First-principles data

Q: What does HSE06 with spin–orbit coupling give for the Ge0.96875Si0.03125/GaSb0.25As0.75 interface, (110) orientation, at the in-plane lattice constant of In0.125Ga0.875As?
A: The hole barrier from the first layer into the second is 0.269 eV, the theoretical first layer's gap is 0.546 eV and the theoretical second layer's gap is 0.928 eV.

Q: What does HSE06 with spin–orbit coupling give for the ZnTe0.5S0.5/Al0.75In0.25P interface, (110) orientation, at the in-plane lattice constant of GaAs0.71P0.29?
A: The hole barrier from the first layer into the second is 0.388 eV, the theoretical first layer's gap is 2.21 eV and the theoretical second layer's gap is 2.20 eV.

Q: What does HSE06 with spin–orbit coupling give for the Ga0.375Al0.625N/Ga0.25Al0.75N interface, (0001) orientation, at the in-plane lattice constant of Al0.3125Ga0.6875N (remark: this method failed a lab check: barrier for holes)?
A: The hole barrier from the first layer into the second is 0.0542 eV.

Q: What does HSE06 with spin–orbit coupling give for the Sn0.125Ge0.875/Ge0.625Si0.375 interface, (001) orientation, at the in-plane lattice constant of Si0.5Ge0.5?
A: The hole barrier from the first layer into the second is 0.647 eV and the theoretical second layer's gap is 0.936 eV.

Q: What does a dielectric-dependent hybrid with spin–orbit coupling give for PbTiO3/NaSbO3 on NdGaO3(001)?
A: The hole barrier from the first layer into the second is 2.19 eV, the theoretical first layer's gap is 2.31 eV and the theoretical second layer's gap is 3.60 eV.

Q: What does a dielectric-dependent hybrid with spin–orbit coupling give for the PbTi0.75Zr0.25O3/KNbO3 interface, (001) orientation, at the in-plane lattice constant of Ba0.5Pb0.5TiO3?
A: The hole barrier from the first layer into the second is 0.864 eV, the theoretical first layer's gap is 2.49 eV and the theoretical second layer's gap is 2.93 eV.

Q: What does a dielectric-dependent hybrid with spin–orbit coupling give for the CaSnO3/PbGe0.75Ti0.25O3 interface, (001) orientation, at the in-plane lattice constant of SrHf0.25Ti0.75O3?
A: The hole barrier from the first layer into the second is -1.78 eV, the theoretical first layer's gap is 5.00 eV and the theoretical second layer's gap is 2.46 eV.

Q: What does HSE06 with spin–orbit coupling give for the In0.375Al0.625P0.9375Sb0.0625/ZnTe0.625Se0.375 interface, (110) orientation, at the in-plane lattice constant of In0.3125Ga0.6875As?
A: The hole barrier from the first layer into the second is -0.256 eV, the theoretical first layer's gap is 1.83 eV and the theoretical second layer's gap is 1.84 eV.